Computed values

| Crystal | Symmetry | Method | Result |
|---|---|---|---|
| C1 La5 O4 | I4/m, tetragonal | r2SCAN | PDOS(E_F) of lanthanum 5d orbitals per eV per atom of La 0.51; PDOS(E_F) of lanthanum 4f orbitals per eV per atom of La 0.12; PDOS(E_F) of carbon 2p orbitals per eV per atom of C 0.17; PDOS(E_F) of oxygen 2p orbitals per eV per atom of O 0.038 |
| Ca2 Ge4 Ir1 Rh1 | Amm2, orthorhombic | r2SCAN | PDOS(E_F) of calcium 3d orbitals per eV per atom of Ca 0.26; PDOS(E_F) of rhodium 4d orbitals per eV per atom of Rh 0.45; PDOS(E_F) of iridium 5d orbitals per eV per atom of Ir 0.47; PDOS(E_F) of germanium 4s orbitals per eV per atom of Ge 0.065; PDOS(E_F) of germanium 4p orbitals per eV per atom of Ge 0.32 |
| Ag3InF7 | Cm | r2SCAN | PDOS(E_F) of silver 4d orbitals per eV per atom of Ag 0.54; PDOS(E_F) of indium 5s orbitals per eV per atom of In 0.001; PDOS(E_F) of indium 5p orbitals per eV per atom of In 0.009; PDOS(E_F) of fluorine 2p orbitals per eV per atom of F 0.093 |
| Ba4 Bi8 Pd1 | Pmm2, orthorhombic | r2SCAN+rVV10 | PDOS(E_F) of barium 5d orbitals per eV per atom of Ba 0.23; PDOS(E_F) of palladium 4d orbitals per eV per atom of Pd 0.28; PDOS(E_F) of bismuth 6s orbitals per eV per atom of Bi 0.026; PDOS(E_F) of bismuth 6p orbitals per eV per atom of Bi 0.42 |
| Ga4 Ir3 Pd1 | P4/mmm, tetragonal | r2SCAN | PDOS(E_F) of iridium 5d orbitals per eV per atom of Ir 0.52; PDOS(E_F) of palladium 4d orbitals per eV per atom of Pd 0.33; PDOS(E_F) of gallium 4s orbitals per eV per atom of Ga 0.080; PDOS(E_F) of gallium 4p orbitals per eV per atom of Ga 0.17 |
| Ni12 P7 Zr2 | P-6, hexagonal | r2SCAN | PDOS(E_F) of zirconium 4d orbitals per eV per atom of Zr 0.60; PDOS(E_F) of nickel 3d orbitals per eV per atom of Ni 0.37; PDOS(E_F) of phosphorus 3p orbitals per eV per atom of P 0.19 |
| Al11 Mg1 Ru1 | C2/m, monoclinic | r2SCAN | PDOS(E_F) of ruthenium 4d orbitals per eV per atom of Ru 0.62; PDOS(E_F) of aluminum 3p orbitals per eV per atom of Al 0.25 |
| B3 C4 Sc4 | Cmmm, orthorhombic | r2SCAN | PDOS(E_F) of scandium 3d orbitals per eV per atom of Sc 0.36; PDOS(E_F) of boron 2p orbitals per eV per atom of B 0.18; PDOS(E_F) of carbon 2p orbitals per eV per atom of C 0.15 |
| Er3 Ga8 Rh3 | Immm, orthorhombic | r2SCAN | PDOS(E_F) of erbium 5d orbitals per eV per atom of Er 0.57; PDOS(E_F) of rhodium 4d orbitals per eV per atom of Rh 0.68; PDOS(E_F) of gallium 4s orbitals per eV per atom of Ga 0.031; PDOS(E_F) of gallium 4p orbitals per eV per atom of Ga 0.34 |
| As7 Mo3 | Im-3m, cubic | r2SCAN | PDOS(E_F) of molybdenum 4d orbitals per eV per atom of Mo 0.78; PDOS(E_F) of arsenic 4s orbitals per eV per atom of As 0.016; PDOS(E_F) of arsenic 4p orbitals per eV per atom of As 0.42 |
| Ca5Zn | P4/mmm | r2SCAN | PDOS(E_F) of calcium 3d orbitals per eV per atom of Ca 0.91; PDOS(E_F) of zinc 3d orbitals per eV per atom of Zn 0.007 |
| Li1 Pr1 Sn1 | P6_3mc, hexagonal | r2SCAN | PDOS(E_F) of praseodymium 5d orbitals per eV per atom of Pr 0.43; PDOS(E_F) of tin 5s orbitals per eV per atom of Sn 0.002; PDOS(E_F) of tin 5p orbitals per eV per atom of Sn 0.095 |
| Mg3Ag2Al4 | C2/m | r2SCAN | PDOS(E_F) of silver 4d orbitals per eV per atom of Ag 0.037; PDOS(E_F) of aluminum 3p orbitals per eV per atom of Al 0.34 |
| Al2 Ca3 Cu6 | Im-3m, cubic | r2SCAN | PDOS(E_F) of calcium 3d orbitals per eV per atom of Ca 0.57; PDOS(E_F) of copper 3d orbitals per eV per atom of Cu 0.13; PDOS(E_F) of aluminum 3p orbitals per eV per atom of Al 1.08 |
| Cr4 Mg1 Se8 | F-43m, cubic | r2SCAN | PDOS(E_F) of chromium 3d orbitals per eV per atom of Cr 0.16; PDOS(E_F) of selenium 4p orbitals per eV per atom of Se 0.17 |
| RuRh2Ga4 | I4/mmm | r2SCAN | PDOS(E_F) of ruthenium 4d orbitals per eV per atom of Ru 0.48; PDOS(E_F) of rhodium 4d orbitals per eV per atom of Rh 0.84; PDOS(E_F) of gallium 4s orbitals per eV per atom of Ga 0.048; PDOS(E_F) of gallium 4p orbitals per eV per atom of Ga 0.26 |
| Au5 Ge1 Pd6 | Immm, orthorhombic | r2SCAN | PDOS(E_F) of palladium 4d orbitals per eV per atom of Pd 0.21; PDOS(E_F) of gold 5d orbitals per eV per atom of Au 0.091; PDOS(E_F) of germanium 4s orbitals per eV per atom of Ge 0.066; PDOS(E_F) of germanium 4p orbitals per eV per atom of Ge 0.33 |
| O6 Rb7 Rh1 | Ibam, orthorhombic | r2SCAN | PDOS(E_F) of rhodium 4d orbitals per eV per atom of Rh 1.33; PDOS(E_F) of oxygen 2p orbitals per eV per atom of O 1.08 |
| TiMo3Ga2C2 | P3m1 | r2SCAN | PDOS(E_F) of titanium 3d orbitals per eV per atom of Ti 0.49; PDOS(E_F) of molybdenum 4d orbitals per eV per atom of Mo 0.73; PDOS(E_F) of gallium 4s orbitals per eV per atom of Ga 0.064; PDOS(E_F) of gallium 4p orbitals per eV per atom of Ga 0.15; PDOS(E_F) of carbon 2p orbitals per eV per atom of C 0.097 |
| Br5 C2 La4 | Immm, orthorhombic | r2SCAN+rVV10 | PDOS(E_F) of lanthanum 5d orbitals per eV per atom of La 0.39; PDOS(E_F) of lanthanum 4f orbitals per eV per atom of La 0.033; PDOS(E_F) of carbon 2p orbitals per eV per atom of C 0.016; PDOS(E_F) of bromine 4p orbitals per eV per atom of Br 0.027 |
| As1 Au1 La1 O1 | P4/nmm, tetragonal | r2SCAN | PDOS(E_F) of lanthanum 5d orbitals per eV per atom of La 0.16; PDOS(E_F) of lanthanum 4f orbitals per eV per atom of La 0.075; PDOS(E_F) of gold 5d orbitals per eV per atom of Au 0.46; PDOS(E_F) of arsenic 4s orbitals per eV per atom of As 0.017; PDOS(E_F) of arsenic 4p orbitals per eV per atom of As 1.46; PDOS(E_F) of oxygen 2p orbitals per eV per atom of O 0.097 |
| As1 Co1 Zr2 | P2_1/m, monoclinic | r2SCAN | PDOS(E_F) of zirconium 4d orbitals per eV per atom of Zr 0.68; PDOS(E_F) of cobalt 3d orbitals per eV per atom of Co 0.63; PDOS(E_F) of arsenic 4s orbitals per eV per atom of As 0.010; PDOS(E_F) of arsenic 4p orbitals per eV per atom of As 0.12 |
| Cu1 Hf1 La2 S5 | Cmc2_1, orthorhombic | r2SCAN | PDOS(E_F) of lanthanum 5d orbitals per eV per atom of La 0.36; PDOS(E_F) of lanthanum 4f orbitals per eV per atom of La 0.12; PDOS(E_F) of copper 3d orbitals per eV per atom of Cu 0.016; PDOS(E_F) of hafnium 5d orbitals per eV per atom of Hf 0.37; PDOS(E_F) of sulfur 3p orbitals per eV per atom of S 0.033 |
| As4 Sc5 Te1 | Immm, orthorhombic | r2SCAN | PDOS(E_F) of scandium 3d orbitals per eV per atom of Sc 0.36; PDOS(E_F) of arsenic 4s orbitals per eV per atom of As 0.001; PDOS(E_F) of arsenic 4p orbitals per eV per atom of As 0.046; PDOS(E_F) of tellurium 5s orbitals per eV per atom of Te 0.001; PDOS(E_F) of tellurium 5p orbitals per eV per atom of Te 0.041 |